1. otherwise clean InP(110) surface, reaction AsH2* + H* → AsH* + H2(g) (elimination from an adsorbed fragment; the group's H leaves with the other site's H, and its As atom bonds to that site) at two bonded surface atoms (In-AsH2 and P-H), lateral cell area of 1.47 nm²: r²SCAN+rVV10 (remark: the surface rearranged as it relaxed) interatomic distance of the newly created As-P bond in the reaction product 2.39 Å